First-principles data

At the vdW-DF-cx level, 1T-SnS2 (+3.6% shear strain between [1-100] and [0001]) shows a lowest optical phonon at the zone centre (negative if imaginary) of 194.4 cm⁻¹. According to MACE-MPA-0 (machine-learned potential), zinc-blende Si0.5Ge0.5 (-0.5% biaxial strain in the (001) plane) has a lowest optical phonon at the zone centre (negative if imaginary) of 318.7 cm⁻¹. According to MACE-MPA-0 (machine-learned potential), CuInSn2 (space group P-6m2) has a lowest optical phonon at the zone centre (negative if imaginary) of 41.65 cm⁻¹. At the DFT-LDA level, In3GaSb4 (space group P-43m) (remark: doubtful) shows a lowest optical phonon at the zone centre (negative if imaginary) of 38.96 cm⁻¹. At the PET-OMat-S (machine-learned potential) level, Ge1 Ni2 Si1 Yb1 (space group No. 107) shows a lowest optical phonon at the zone centre (negative if imaginary) of 107.5 cm⁻¹. According to MACE-MPA-0 (machine-learned potential), Ir1 Li1 Zn2 (space group No. 225) has a lowest optical phonon at the zone centre (negative if imaginary) of 144.9 cm⁻¹. At the DFT-LDA level, HgBa2CuO4 (space group P4/mmm) (-1.5% biaxial strain in the (001) plane) shows a lowest optical phonon at the zone centre (negative if imaginary) of 64.07 cm⁻¹. According to MACE-MPA-0 (machine-learned potential), ordered Mg0.2Cd0.8O (space group No. 160) has a lowest optical phonon at the zone centre (negative if imaginary) of 31.46 cm⁻¹.